BaAg5Ga2 [Immm], (010) surface, 11.3 Å film by PET-OMAD-S (machine-learned potential) -> surface energy 0.85 J/m2
Cu4ZrS4 [I-42m], (001) surface, 16.0 Å film by DFT-PBEsol -> surface energy 0.24 J/m2